Computed values

Compound & Space group & Case & Theory & Remark & Result \\
\hline
BeSnGe2P4 & I-4 & - & r2SCAN & - & DOS near E$_{F}$ (about ±0.2 eV) 0.466 states/eV per atom \\
FeCSi & C2/m, no. 12 & - & MACE-MPA-0 (machine-learned potential) & not the ground state; doubtful: it relaxed to a cell whose proportions differ from the given one's by over 8% & lowest zone-center optical phonon frequency (negative if imaginary) 101.6 cm^-1 \\
AlIr$_{2}$Cu$_{21}$ & P2/m, no. 10 & - & PET-OMat-S (machine-learned potential) & - & modulus of rigidity (Hill average) 49.57 GPa; E$_{Hill}$ 134.3 GPa; ν$_{VRH}$ 0.354; longitudinal wave speed c$_{L}$ in a polycrystal 4.707 km/s; v$_{t}$ (polycrystal) 2.236 km/s; θ$_{D}$ from elastic constants 325.5 K \\
MgZnGa$_{2}$Al$_{2}$O$_{8}$ & Imm2, no. 44 & -1.5% biaxial strain in the (001) plane & mTASK & - & calculated E$_{g}$^dir 5.645 eV \\